DFT results

strontium pyroantimonate (No. 74) was studied in r2SCAN+rVV10, where its bulk modulus equals 153 GPa.
Within r2SCAN meta-GGA, Ag2AuBr6 (No. 2) is found to have a bulk modulus of 10 GPa.
PrPt2In6Sn (I4/mmm) was studied in r2SCAN+rVV10, where its bulk modulus equals 85 GPa.
Within r2SCAN+D4, BiSb2Se2 (No. 12) is found to have a bulk modulus of 26 GPa.
Within r2SCAN meta-GGA, NiAsO4 (No. 109) is found to have a bulk modulus of 198 GPa.
HfMn2Al5 (No. 139) was studied in r2SCAN meta-GGA, where its bulk modulus equals 104 GPa.
Within r2SCAN+U, Ca3NbV12O32 (No. 12) is found to have a bulk modulus of 81 GPa.
wurtzite-derived Mg2SbN3 (No. 36) was studied in r2SCAN meta-GGA, where its bulk modulus equals 125 GPa.
Within r2SCAN meta-GGA, MgTiGa2 (No. 123) is found to have a bulk modulus of 86 GPa.
Mg4CdS5 (No. 156) was studied in r2SCAN+rVV10, where its bulk modulus equals 61 GPa.
Within r2SCAN+U, SrMg24Zn3Ni4O32 (No. 139) is found to have a bulk modulus of 167 GPa.
Within r2SCAN meta-GGA, CuAg9 (No. 12) is found to have a bulk modulus of 107 GPa.